Computed values

Formula  Symmetry  Case  Functional  Remark  Result
AlPtSr2  R3m  -  PET-OMat-S (machine-learned potential)  -  lowest optical phonon at the zone centre (negative if imaginary) 65.54 cm⁻¹
BaAg2TiF8  P2/m  +1.5% biaxial strain in the (100) plane, other dimensions held  DFT (PBEsol)  -  energy relative to the unstrained cell 2.351 meV/atom; mean in-plane stress, positive in tension 1.631 GPa
Ag3CuNb6  Amm2  -  AM05  doubtful: it includes the strain energy of another functional's geometry  energy of mixing from Nb3Cu2 and Nb3Ag2 in the I4/mmm structure 13.35 meV/atom
Ir3Li  P4/mmm  -  DFT (PBEsol)  -  mean Fermi velocity 4.893 10⁵ m/s; shear modulus (Hill average) 95.14 GPa; Young's modulus (Hill average) 226.2 GPa; elastic constant C11 512.6 GPa; elastic constant C12 74.06 GPa; elastic constant C13 106.8 GPa
BrILu2S2  Pmm2  -  PET-OMat-S+D3(BJ) (machine-learned potential)  -  formation energy -2.10 eV per atom
HMo2  I4_1/amd  in the V2H lattice  SG4  -  density of states within about 0.4 eV of the Fermi level 0.658 states/eV per atom
KVCl6  R-3  -  DD-PBE0  -  theoretical band gap 2.38 eV
Au3FrS2  P-3m1  -  PBEsol0  -  theoretical band gap 3.53 eV